Calculated properties

SnV2NbO8 (space group Immm) by hybrid DFT (HSE06) -> magnetic moment per atom 0.25 μB/atom
FeMnSe2 (space group P-4m2), 2D sheet, 2L by DFT (PBE) -> magnetic moment per atom 0.76 μB/atom
FeCo (100) (space group Cmmm), 6.9 Å thick film by DFT (PBEsol) -> magnetic moment per atom 2.26 μB/atom
NiCo2Fe3 (space group P2/m) by DFT (r2SCAN) -> magnetic moment per atom 2.24 μB/atom
Co2CaP2 (space group I4/mmm) by DFT (PBEsol) -> magnetic moment per atom 0.21 μB/atom
CdI2-type FeI2, 2D sheet, 4L by r2SCAN+rVV10 -> magnetic moment per atom 1.33 μB/atom
L12 Pt3Mn (space group Pm-3m), (111) surface, 11.3 Å film by RPBE -> magnetic moment per atom 1.15 μB/atom
SnVS4 (space group P2/m), 2D sheet, 2L by vdW-DF-cx -> magnetic moment per atom 0.11 μB/atom
Fe2CoAl (space group P4/mmm), (110) surface, 3.9 Å film by BLYP -> magnetic moment per atom 1.60 μB/atom
D03 Fe3Si (110), 7.9 Å thick film by DFT (r2SCAN) -> magnetic moment per atom 1.81 μB/atom
Mn2NiAu (space group P4/mmm), (110) surface, 8.3 Å film by DFT (LDA) -> magnetic moment per atom 2.08 μB/atom
VCr3O4Br4, sheet by PBE+rVV10L+U (remark: doubtful) -> magnetic moment per atom 0.92 μB/atom
Mn2BaP2 (space group I4/mmm) by DFT (PBE) -> magnetic moment per atom 0.58 μB/atom
VEuSe4 (space group I41/amd) by LAK -> magnetic moment per atom 1.00 μB/atom
NiPtCo2Fe2 (010) (space group Amm2), 7.3 Å thick film by DFT (r2SCAN) -> magnetic moment per atom 1.83 μB/atom
Fe4SrBaP3Br3 (space group Amm2) by DFT (PBEsol) -> magnetic moment per atom 0.83 μB/atom
NiNbO4 (space group P2/c), (001) surface, 7.5 Å film by optB88-vdW -> magnetic moment per atom 0.17 μB/atom
ZnMn (110) (space group Pm-3m), 6.2 Å thick film by DFT (PBE) -> magnetic moment per atom 1.65 μB/atom
TiMgSnTe4 (space group R3m), 2D sheet, 1-layer by rev-vdW-DF2 -> magnetic moment per atom 0.07 μB/atom
Pt2Rh, (0001) film, about 14 Å thick ({111} on the underlying cubic axes), with Ni for the outermost Pt by DFT (PBEsol) -> magnetic moment per atom 0.52 μB/atom
MnHgSSe (space group P3m1) by DFT (PBEsol) -> magnetic moment per atom 1.24 μB/atom
L10 PtNi (110), 9.5 Å thick film by vdW-DF-C09 -> magnetic moment per atom 0.52 μB/atom
Sn2VS6 (space group C2/m), 2D sheet, 1-layer by DFT (LDA) -> magnetic moment per atom 0.11 μB/atom
CoLiF4 (010) (space group P21/c), 9.6 Å thick film by WC (remark: not the ground state) -> magnetic moment per atom 0.67 μB/atom